Compound  Space group  Case  measured  Method  Remark  Result
Mn3Co  Fm-3m  -  -  PBEsol  doubtful  energy of formation 0.05 eV/atom
Ag2PdSnF8  P-1  -  -  PBEsol  -  volume 15.3 Å³/atom
Zr5Sn3N  P63/mcm  neutral Zr vacancy (V_{Zr}) (8-fold site), 36-atom cell, chemical potentials of the pure elements  -  r2SCAN+SOC  doubtful: it includes the strain energy of another functional's geometry  defect formation energy 1.90 eV
Ti3O4  I4/mmm  S-for-O substitution (S_{O}) (4-fold site), substitution level 1/20  -  r2SCAN  -  substitution energy 4.22 eV
MgHgTe2  I-42d  As substituting for Te, 1 in 20  -  r2SCAN  -  lattice constant a 6.479 Å; lattice constant c 13.04 Å; mean distance from the doped site to its 4 nearest neighbours 2.571 Å; change in volume per atom -1.133 %
IrCo4Al5  P4/mmm  -  -  HSE12s  -  calculated band gap 0.00 eV
HfCrFeAl  F-43m  Zn-for-Fe substitution (Zn_{Fe}), substitution level 1/8  -  PBEsol+DMFT  -  largest lasting moment of a d shell in the paramagnet 2.987 μB; largest instantaneous moment of a d shell 3.317 μB
Mn2Fe3Ni7  F222  -  -  PBEsol  -  density of states within about 0.4 eV of the Fermi level 1.152 states/eV per atom; spin polarisation near the Fermi level -15.20 %; shear modulus (Hill average) 85.46 GPa; Young's modulus (Hill average) 221.1 GPa; largest spin moment on one atom 2.885 μB; Poisson's ratio (Hill average) 0.294
Ti4CrGe3  I4/mcm  -  -  r2SCAN  -  bulk modulus 158 GPa
Ga8N3P3Sb2  Pm  -  -  r2SCAN  -  lattice constant a 6.826 Å; lattice constant b 3.810 Å; lattice constant c 12.39 Å
Ti6CO2  P-31m  neutral C interstitial, 27-atom cell  -  r2SCAN  -  density of states within about 0.4 eV of the Fermi level 0.672 states/eV per atom
cotunnite HfO2(010) slab  Pnma  slab thickness = 4.9 Å  HfO2 (phase not stated): electron affinity = 2.5 eV  HSE06  -  electron affinity 2.33 eV
Ag2SnGeTe4  Fmm2  neutral Ag-on-Ge antisite, 32-atom cell, from the pure elements  -  optB88-vdW  doubtful: it includes the strain energy of another functional's geometry  defect formation energy 0.37 eV
Ba4SbSe2Br  I4/mmm  -  -  HSE06  -  calculated widest gap near the Fermi level 1.179 eV; calculated gap between filled and empty levels 1.179 eV
WC-type NbN  P-6m2  Pt substituting for Nb, 1 in 18  -  r2SCAN  -  density of states within about 0.4 eV of the Fermi level 0.129 states/eV per atom
lautite (CuAsS)  -  Pb-for-As substitution (Pb_{As}), substitution level 1/16  -  r2SCAN  -  lattice constant a 11.37 Å; lattice constant b 3.795 Å; lattice constant c 5.425 Å; mean distance from the doped site to its 4 nearest neighbours 2.704 Å; change in volume per atom 1.241 %